Calculated properties

Calculations on orthorhombic NiCo₃Ru [Cmcm] with r²SCAN yield a net magnetic moment μ of 1.37 μB/atom. With DFT-LDA, we obtain for orthorhombic Hf₂TiVO₈ [Imm2] a net magnetic moment μ of 0.08 μB/atom. Calculations on rhombohedral Y₃TiO₆ [R3] with r²SCAN yield a net magnetic moment μ of 0.10 μB/atom. Calculations on the tetragonal Ca₂CuFeO₃S (100) surface [P4/nmm] (3.7 Å thick film) with GGA-PBEsol yield a net magnetic moment μ of 0.60 μB/atom. With r2SCAN+rVV10, we obtain for the (010) surface of Co2V2O7 [C2/m] (12.7 Å film) a net magnetic moment μ of 0.55 μB/atom. Calculations on cubic Cs₂UBr₆ [Fm3̄m] with PBEsol+U+SOC yield a net magnetic moment μ of 0.17 μB/atom. With HSE, we obtain for orthorhombic Fe₅Ir [Cmmm] a net magnetic moment μ of 2.53 μB/atom. With r²SCAN, we obtain for the rhombohedral V₆WO₁₂ (101̄1) surface [R3̄] (11.2 Å thick film) a net magnetic moment μ of 0.63 μB/atom.